DFT (r2SCAN) run on ZrIn3 [I4/mmm, #139], -1.2% (001) biaxial strain finished: strain normal to the (001) plane = 0.701 %
DFT (r2SCAN) run on CdZnSe2 [P-4m2], +1% biaxial strain in the (001) plane finished: strain normal to the (001) plane = -1.347 %
DFT (r2SCAN) run on MgC2 [P42/mnm, #136], +0.5% (001) biaxial strain finished: strain normal to the (001) plane = -0.340 %
DFT (r2SCAN) run on LaAg2GeSi [I4mm, #107], +2.4% (001) biaxial strain finished: strain normal to the (001) plane = -2.131 %
DFT (r2SCAN) run on chalcopyrite ZnGeSb2, +1.5% (001) biaxial strain finished: strain normal to the (001) plane = -1.381 %
DFT (r2SCAN) run on Si7C [P-4m2, #115], +1% (001) biaxial strain finished: strain normal to the (001) plane = -0.708 %
DFT (r2SCAN) run on MgCdPt2In2 [P-4m2, #115], +1% (001) biaxial strain finished: strain normal to the (001) plane = -1.094 %
DFT-PBEsol run on Ti3Mn2Fe [P4/mmm, #123], +3% (001) biaxial strain finished: strain normal to the (001) plane = -1.778 %
r2SCAN+rVV10 run on Cu2CrS4 [P-42m, #111], -2% (001) biaxial strain finished: strain normal to the (001) plane = 1.091 %
DFT (r2SCAN) run on MgZnTe2 [P-4m2, #115], -2.25% (001) biaxial strain finished: strain normal to the (001) plane = 2.540 %
DFT (r2SCAN) run on Cu2ZnSnS4 [P-42m], -3.6% biaxial strain in the (001) plane finished: strain normal to the (001) plane = 4.431 %
hybrid DFT (HSE06) run on Sr2CuInO3S [P4/nmm, #129], +1.6% (001) biaxial strain finished: strain normal to the (001) plane = -1.532 %
DFT (r2SCAN) run on HfIr2Ga [I4/mmm, #139], -1.6% (001) biaxial strain finished: strain normal to the (001) plane = 1.703 %
hybrid DFT (HSE06) run on K2HgSnSe4 [I-42m], +1.5% biaxial strain in the (001) plane finished: strain normal to the (001) plane = -0.282 %
DFT (r2SCAN) run on B2NP [P-4m2], -1% biaxial strain in the (001) plane finished: strain normal to the (001) plane = 0.426 %
r2SCAN+rVV10 run on In2CdF4 [I4/mmm], +1.2% biaxial strain in the (001) plane finished: strain normal to the (001) plane = -1.051 %
DFT (r2SCAN) run on MgZrZn [P4/nmm, #129], +2.4% (001) biaxial strain finished: strain normal to the (001) plane = -4.216 %
DFT-PBEsol run on Fe3GaAl2 [P4/mmm], -3.6% biaxial strain in the (001) plane finished: strain normal to the (001) plane = 4.586 %
DFT (r2SCAN) run on CuAgHgSnS4 [I-4], +2.25% biaxial strain in the (001) plane finished: strain normal to the (001) plane = -3.369 %
hybrid DFT (HSE06) run on AgHg2GaS4 [I-42m, #121], -1% (001) biaxial strain finished: strain normal to the (001) plane = 1.438 %
DFT (r2SCAN) run on Ag2AlBS4 [I-4, #82], -0.75% (001) biaxial strain finished: strain normal to the (001) plane = 1.043 %
hybrid DFT (HSE06) run on CeSnO4 [P4/mmm, #123], -1.5% (001) biaxial strain finished: strain normal to the (001) plane = 0.693 %
DFT (r2SCAN) run on AlB4N5 [I-4, #82], +3% (001) biaxial strain finished: strain normal to the (001) plane = -1.879 %
DFT (r2SCAN) run on Al3P2Sb [I-4m2, #119], -2% (001) biaxial strain finished: strain normal to the (001) plane = 1.931 %